| crystal | space group | case | theory | remark | result |
|---|---|---|---|---|---|
| Ge2SiC | R3m | (11-20) surface, 8.8 Å film | DFT (LDA) | - | average nearest-neighbor distance ⟨dNN⟩ 2.063 Å; film thickness measured between the outermost atomic centers 8.311 Å; minimum nearest-neighbour distance 1.898 Å |
| W2Se3S | - | As substituting for S in a sheet, 16.7% As | DFT (LDA) | - | calculated maximum gap around the Fermi energy 1.633 eV; calculated energy gap between occupied and unoccupied states 0.000 eV |
| Te5Se3 | I4/mmm | - | PET-OMAD-S (machine-learned potential) | - | cell volume per atom 27 A^3/atom |
| cubic ZnMgK2F6 | Fm-3m | neutral magnesium-on-potassium antisite (MgK), vs. pure elements, 30 atoms/cell | revPBE+D3 | doubtful: it includes the strain energy of another functional's geometry | E_f 3.3 eV |